Computed values

r2SCAN0 run on Al₂Se₂S (space group Cm) (remark: doubtful: it includes the strain energy of another functional's geometry) finished: mixing enthalpy with respect to P3m1 Al₂Se₃ and P3m1 Al₂S₃ = 6.015 meV/atom